a-InGaZnO$_4$ (low density, 5.53 g/cc), Zn atom (neighbours O at 1.89 and 1.93 Å; H at 1.68 and 1.75 Å; nearest metal Ga at 3.15 Å; 1.68 Å from the defect) at an O vacancy holding two H (charge +1; as two H on metals; the missing O was bonded to 1 Ga and 2 Zn; nearest metals Zn at 1.8 Å, Ga at 2.2 Å, Zn at 2.5 Å, Zn at 3.3 Å and Ga at 3.7 Å) by r²SCAN (remark: a learned potential made the glass; the structure isn't a minimum in HSE06; this form is never the stable one in HSE06) => net s spin on the atom (in its PAW sphere) -0.011 electrons, net p spin on the atom (in its PAW sphere) 0.010 electrons, net d spin on the atom (in its PAW sphere) 0.054 electrons